Calculations on Na3ScNp2S6 (C2/m) with r²SCAN yield a first-neighbor distance r(Sc–S) of 2.63 Å, a first-neighbor distance r(Np–S) of 2.80 Å and a first-neighbor distance r(Na–S) of 2.88 Å.

Calculations on ytterbium dihydride (YbH2) (Pnma) with r²SCAN yield a first-neighbor distance r(Yb–H) of 2.19 Å.

Calculations on silver(I) dichromate (Ag2Cr2O7) (C2/m) with r²SCAN yield a first-neighbor distance r(Cr–O) of 1.63 Å and a first-neighbor distance r(Ag–O) of 2.29 Å.

With r²SCAN, we obtain for LiHfPtIn (F-43m) a first-neighbor distance r(Hf–Pt) of 2.80 Å, a first-neighbor distance r(Li–Hf) of 2.80 Å and a first-neighbor distance r(Pt–In) of 2.80 Å.

With r²SCAN, we obtain for IrPd3As8 (R-3) a shortest As–As distance of 2.41 Å, a first-neighbor distance r(Ir–As) of 2.47 Å and a first-neighbor distance r(Pd–As) of 2.50 Å.

With r²SCAN, we obtain for CaRhCuGe2 (I-4m2) a first-neighbor distance r(Cu–Ge) of 2.44 Å, a first-neighbor distance r(Rh–Ge) of 2.44 Å and a first-neighbor distance r(Ca–Ge) of 3.19 Å.

With r²SCAN, we obtain for NbCo4Ag (F-43m) a shortest Co–Co distance of 2.38 Å, a first-neighbor distance r(Co–Ag) of 2.80 Å and a first-neighbor distance r(Nb–Co) of 2.80 Å.

With r²SCAN, we obtain for VW (P21/m) a first-neighbor distance r(V–W) of 2.60 Å.

With r2SCAN+rVV10, we obtain for SrInP (P4/nmm) a first-neighbor distance r(In–P) of 2.45 Å and a first-neighbor distance r(Sr–P) of 3.06 Å.

Calculations on Mg4In4Ga (I4/mmm) with r²SCAN yield a first-neighbor distance r(Mg–In) of 3.10 Å and a first-neighbor distance r(Mg–Ga) of 3.11 Å.

With r²SCAN, we obtain for Sr2(CN2)ICl (Cm) a first-neighbor distance r(C–N) of 1.23 Å, a first-neighbor distance r(Sr–N) of 2.57 Å, a first-neighbor distance r(Sr–Cl) of 2.97 Å and a first-neighbor distance r(Sr–I) of 3.34 Å.

Calculations on BaFe2AmO5 (P4/mmm) with r2SCAN+U yield a first-neighbor distance r(Fe–O) of 2.01 Å, a first-neighbor distance r(Am–O) of 2.47 Å and a first-neighbor distance r(Ba–O) of 2.80 Å.

Calculations on K2Pt(PO4)2 (P-3) with r²SCAN yield a first-neighbor distance r(P–O) of 1.52 Å, a first-neighbor distance r(Pt–O) of 2.00 Å and a first-neighbor distance r(K–O) of 2.68 Å.

With r2SCAN+rVV10, we obtain for SrPtCl6 (R-3m) a first-neighbor distance r(Pt–Cl) of 2.32 Å and a first-neighbor distance r(Sr–Cl) of 3.06 Å.

With r²SCAN, we obtain for Hf2TaPt9 (P4/mmm) a shortest Pt–Pt distance of 2.80 Å, a first-neighbor distance r(Ta–Pt) of 2.80 Å and a first-neighbor distance r(Hf–Pt) of 2.82 Å.

Calculations on ScFe6P4 (P-6m2) with r²SCAN yield a first-neighbor distance r(Fe–P) of 2.19 Å and a first-neighbor distance r(Sc–P) of 2.70 Å.

With r2SCAN+rVV10, we obtain for RbMgMnTe3 (P21/m) a first-neighbor distance r(Mn–Te) of 2.74 Å, a first-neighbor distance r(Mg–Te) of 2.75 Å and a first-neighbor distance r(Rb–Te) of 3.63 Å.

With r²SCAN, we obtain for Ni7CuZn4 (P-1) a shortest Ni–Ni distance of 2.48 Å, a first-neighbor distance r(Ni–Zn) of 2.48 Å and a first-neighbor distance r(Cu–Zn) of 2.49 Å.

With r2SCAN+rVV10, we obtain for HgBHS (R3m) a first-neighbor distance r(B–H) of 1.20 Å, a first-neighbor distance r(B–S) of 1.95 Å and a first-neighbor distance r(Hg–H) of 3.05 Å.

Calculations on YSc2Mg6 (P6/mmm) with r²SCAN yield a shortest Mg–Mg distance of 2.87 Å, a shortest Sc–Sc distance of 3.22 Å and a shortest Y–Y distance of 3.22 Å.

Calculations on TbSb3S6 (P21/m) with r2SCAN+rVV10 yield a first-neighbor distance r(Sb–S) of 2.45 Å and a first-neighbor distance r(Tb–S) of 2.80 Å.

Calculations on AuCu3-type LaTl3 with r²SCAN yield a first-neighbor distance r(La–Tl) of 3.44 Å.

With r²SCAN, we obtain for Ca2Y (Cmcm) a first-neighbor distance r(Ca–Y) of 3.68 Å and a shortest Ca–Ca distance of 3.78 Å.

Calculations on Sr4As2O (P21/m) with r2SCAN+rVV10 yield a first-neighbor distance r(Sr–O) of 2.28 Å and a first-neighbor distance r(Sr–As) of 3.05 Å.